DFT results

GGA-PBEsol run on YNbO4 (space group I41/amd), +1.5% shear strain between [100] and [001] finished: total (electronic + ionic) dielectric constant = 13.1
GGA-PBEsol run on PbCdSSe (space group R3m) (remark: doubtful) finished: total (electronic + ionic) dielectric constant = 62.7
r²SCAN run on Li4OCl2 (space group I4/mmm, No. 139) finished: total (electronic + ionic) dielectric constant = 16.9
r²SCAN run on KAuCdS2 (space group P2/c, No. 13) finished: total (electronic + ionic) dielectric constant = 9.4
r²SCAN run on Ba2CdTeO6 (space group R-3, No. 148), +1.2% biaxial strain in the (0001) plane finished: total (electronic + ionic) dielectric constant = 17.5
LDA run on InTaF6 (space group Fm-3m) finished: total (electronic + ionic) dielectric constant = 7.8
GGA-PBEsol run on CsRbAuBi (space group Ama2, No. 40), on the lattice of CsKAuBi (remark: doubtful) finished: total (electronic + ionic) dielectric constant = 13.7
r2SCAN+D3(BJ)-ATM run on Y2VAsO8 (space group I-4m2, No. 119) finished: total (electronic + ionic) dielectric constant = 10.0